First-principles data

| Compound | System | Theory | Remark | Common logarithm of the jump frequency in s⁻¹ for the lowest-barrier H migration step among metal cations, charge state +1, at 100 °C | Common logarithm of the jump frequency in s⁻¹ for the lowest-barrier H migration step among metal cations, charge state +1, at 250 °C | Common logarithm of the jump frequency in s⁻¹ for the lowest-barrier H migration step among metal cations, charge state +1, at 400 °C |
|---|---|---|---|---|---|---|
| oxygen vacancy containing a single hydrogen atom, low-density amorphous InGaZnO$_4$, 4.75 g/cc | mean of the values at the individual sites | HISS + transition-state theory with r2SCAN prefactors | a learned potential made the glass; not checked against measurements | -9.3 | -2.6 | 1.1 |